| compound | space group | case | theory | result |
|---|---|---|---|---|
| UNiSn5 | P4/mmm | - | PET-OMat-S (machine-learned potential) | G_VRH 17.05 GPa; Hill-averaged Young's modulus 47.02 GPa; elastic stiffness constant C11 83.17 GPa; elastic stiffness constant C12 63.48 GPa; elastic stiffness constant C13 47.83 GPa; elastic stiffness constant C33 97.19 GPa |
| LuInTe3 | Cmc21 | - | MACE-MPA-0+D3(BJ) (machine-learned potential) | G_VRH 11.82 GPa; Hill-averaged Young's modulus 30.51 GPa; Poisson's ratio (Voigt–Reuss–Hill average) 0.291 |
| SrCd2Sb2 | P-3m1 | on the lattice of SrCd2As2 | PBEsol | G_VRH 19.94 GPa; Hill-averaged Young's modulus 55.55 GPa; elastic stiffness constant C11 132.7 GPa; elastic stiffness constant C12 79.05 GPa; elastic stiffness constant C13 63.62 GPa |
| Na2LiCoH6 | Fm-3m | - | r2SCAN | G_VRH 38.38 GPa; Hill-averaged Young's modulus 89.66 GPa; elastic stiffness constant C11 86.64 GPa; elastic stiffness constant C12 24.21 GPa; elastic stiffness constant C44 44.06 GPa |
| MgTiTe2 | P63/mmc | on the lattice of MgZrTe2 | PBEsol | G_VRH 30.29 GPa; Hill-averaged Young's modulus 75.84 GPa; elastic stiffness constant C11 82.70 GPa; elastic stiffness constant C12 28.23 GPa; elastic stiffness constant C13 34.91 GPa; elastic stiffness constant C33 100.5 GPa |
| MnFeNi6 | P4/mmm | - | MEAM (force field) | G_VRH 82.12 GPa; Hill-averaged Young's modulus 213.9 GPa; elastic stiffness constant C11 259.6 GPa; elastic stiffness constant C12 140.5 GPa; elastic stiffness constant C13 140.6 GPa; elastic stiffness constant C33 261.2 GPa |
| ZrCo2Al | Pm-3m | - | MACE-MPA-0 (machine-learned potential) | G_VRH 51.72 GPa; Hill-averaged Young's modulus 139.8 GPa; frequency of the highest optical mode at Γ in the computed cell 301.3 cm⁻¹; ΔE vs. Fm-3m order 99.23 meV/atom; Poisson's ratio (Voigt–Reuss–Hill average) 0.351; v_L (polycrystal) 5.665 km/s |
| LiCa2CuO4 | P4/mmm | - | MACE-MPA-0 (machine-learned potential) | G_VRH 61.76 GPa; Hill-averaged Young's modulus 156.1 GPa; elastic stiffness constant C11 277.1 GPa; elastic stiffness constant C12 40.46 GPa; elastic stiffness constant C13 32.23 GPa; elastic stiffness constant C33 230.6 GPa |
| HAlTeO5 | C2/c | - | MACE-MPA-0 (machine-learned potential) | G_VRH 43.34 GPa; Hill-averaged Young's modulus 106.3 GPa; Poisson's ratio (Voigt–Reuss–Hill average) 0.227; v_L (polycrystal) 5.532 km/s; polycrystalline shear wave velocity 3.289 km/s; Debye characteristic temperature from elastic data 470.9 K |
| Ti2Mo5 | C2/m | - | PET-OMAD-S (machine-learned potential) | G_VRH 68.29 GPa; Hill-averaged Young's modulus 184.4 GPa; Poisson's ratio (Voigt–Reuss–Hill average) 0.350; v_L (polycrystal) 5.757 km/s; polycrystalline shear wave velocity 2.766 km/s; Debye characteristic temperature from elastic data 373.0 K |
| MoCoGaC | P-6m2 | - | HSE06 | G_VRH 105.6 GPa; Hill-averaged Young's modulus 272.2 GPa; energy relative to the P-3m1 phase 32.49 meV/atom; Poisson's ratio (Voigt–Reuss–Hill average) 0.289; v_L (polycrystal) 6.485 km/s; polycrystalline shear wave velocity 3.533 km/s |
| Cs6H2ClF3 | Cm | - | SevenNet-0 (machine-learned potential) | G_VRH 8.29 GPa; Hill-averaged Young's modulus 20.38 GPa; Poisson's ratio (Voigt–Reuss–Hill average) 0.229; v_L (polycrystal) 2.550 km/s; polycrystalline shear wave velocity 1.512 km/s; Debye characteristic temperature from elastic data 153.8 K |